1. monoclinic Ta2WCN2 (space group Pm), uniaxial strain ∥ [001]: +1.2%: DFT-r2SCAN mean atomic volume 11.4 Å³ per atom
2. CsPbBr2Cl (space group P4/mmm), +2% biaxial strain in the (110) plane, other dimensions held: AM05 frequency of the lowest Γ-point optical mode (negative values denote imaginary frequencies) -34.45 1/cm
3. LaPdSb2 (space group P4/nmm): DFT-PBEsol bulk modulus B 71 GPa
4. HfSiO4 (space group P21): DFT-PBE ⟨d⟩ from the Hf site to its 4 NNs 1.941 angstrom
5. VMn3O8 (space group R-3m): PBE+D3(BJ) (remark: doubtful: the average over energy may be far from the value at the Fermi level itself, and can even change the other way) near-E_F spin polarization 32.82 %
6. tetragonal titania (space group P42/nmc), in the ZrO2 lattice: DFT-PBE electron effective mass m* 0.73 m_e [observed: unstrained TiO2 (anatase, I41/amd): electron mass 1 m_e (smallest effective mass, slightly oxygen-deficient)]
7. wurtzite aluminum nitride (space group P63mc), (10-10) biaxial strain, ε = -2.4%: PET-MAD-S 1.6 (machine-learned potential) total energy per atom referenced to zero strain 15.48 meV per atom, direction-averaged in-plane stress σ_ip (positive for tension) -10.20 GPa
8. tetragonal MnAgAl2 (space group P4/mmm), in the MnNiAl2 lattice: DFT (LDA) DOS within ~0.2 eV of E_F 0.494 states/eV per atom, ⟨v_F⟩ 3.999 10⁵ m/s, near-E_F spin polarization -41.84 %, maximum local spin moment 1.157 μB